rhodium (Fm$\bar{3}$m), complex of off-centre F_Rh with one O interstitial, supercell: 108 sites, separation: 2.22 Å, shared host neighbors: none, Rh neighbors: 3 for F, 3 for O by r2SCAN → d$_{min}$(O-Rh) 1.92 Å